Simulation summary

Na₄UO₅ (space group I4/m, tetragonal); r²SCAN; volume per atom 13.0 A^3/atom
TaSn₂S₄Se₂ (space group C2/m, monoclinic); rVV10; volume per atom 24.2 A^3/atom
CrAsS₂ (space group C2/m, monoclinic); GGA-PBEsol (remark: doubtful: it relaxed to a cell whose proportions differ from the given one's by over 8%); volume per atom 18.2 A^3/atom
CaZrSeO₆ (space group P312, trigonal); r²SCAN; volume per atom 12.9 A^3/atom